crystal	system	functional	remark	result
OH-terminated amorphous HfO$_2$ (6.7 OH nm⁻²)	reaction [C8H17O3P]* + HfCl4 → Cl* + [C8H17O3P]HfCl3* at a full inhibitor layer of octylphosphonic acid (bound by OctPO3H2 + OH* → PC8H17O3* + H* + H2O; 5.0 per nm²), 1.19 nm² periodic slab model	optB88-vdW//r²SCAN+rVV10	not checked against measurements; one patch of a glass that a learned potential made; the reference layer relaxed to a lower form; the top may be a constrained point on the way into the layer	transition-state energy (relative to the separated reactants) 1.44 eV; activation barrier (from the adsorbed state) 1.94 eV
OH-terminated amorphous SiO$_2$ (4.1 OH nm⁻²)	reaction CCTBA → Co2(CO)5(C6H10)* + CO (CCTBA = dicobalt hexacarbonyl tert-butylacetylene) at a full inhibitor layer of (dimethylamino)trimethylsilane (bound by SiMe3(NMe2) + H* → SiC3H9* + C2H7N; 2.8 per nm²), 1.45 nm² periodic slab model	r²SCAN+rVV10	not checked against measurements; from a constrained structure, not a true saddle; one patch of a glass that a learned potential made; the slab has a lower form	transition-state energy (relative to the separated reactants) 3.75 eV; activation barrier (from the adsorbed state) 4.38 eV; shift of the transition-state energy by the inhibitor (inhibited less uninhibited surface, each at its best site) 3.05 eV
bare TiN(100)	Mo(CO)6 adsorbed on a full inhibitor layer of methanesulfonic acid (bound by MeSO3H → CH3SO3* + ½ H2; 5.6 per nm²), 1.78 nm² cell, gas at 10 Pa	transition-state theory on r²SCAN+rVV10	not checked against measurements; with estimated vibrations	log10 of the equilibrium fractional coverage by the intact molecule, ignoring reactions (250 °C) -9.9